crystal  symmetry  system  functional  remark  electron affinity [eV]
CdI2-type HfS2  -  nanosheet, thickness of 3 layers  rev-vdW-DF2  -  5.39
CoAsO4  No. 12  nanosheet, thickness of 4 layers  TASK  -  5.68
SnCdK2S4  No. 5  (100)-oriented surface, 10.6-Å-thick slab  r2SCAN+D3(BJ)  -  3.70
In2TeS  No. 31  (110)-oriented surface, 6.3-Å-thick slab  HSE06  -  3.46
AlLiRb2H6  No. 225  (110)-oriented surface, 11.3-Å-thick slab  TM  -  2.00
Pt3TeS4Se  -  nanosheet  HSE06  doubtful  3.76
HgPbO3  R-3  (11-20) surface, 5.8 Å film  PBEsol  -  6.12
CaMgGe  Pnma  (001) surface, 16.6 Å film  LDA  -  2.48